compound	symmetry	case	method	remark	formation energy ΔEf with the Fermi level at the center of the bandgap [eV]
ordered In0.5Al0.5Sb	P-4m2	magnesium-for-aluminum substitution, in the growth regime where the defect forms most readily	r2SCAN+rVV10 with HSE06 band edges	-	0.08
α-FeP4	-	nitrogen-for-phosphorus substitution, 4e (0.35, 0.11, 0.15), under optimal growth conditions for forming this defect	r2SCAN with HSE06 band edges	-	1.75
Cu3NbSe2S2	Cmm2	nitrogen-for-selenium substitution, in the growth regime where the defect forms most readily	r2SCAN with HSE06 band edges	further charges may be stable	2.58
monoclinic Li3BN2	-	sulfur-for-nitrogen substitution, 4e (0.49, 0.2, 0.13), under optimal growth conditions for forming this defect	r2SCAN with HSE06 band edges	-	2.90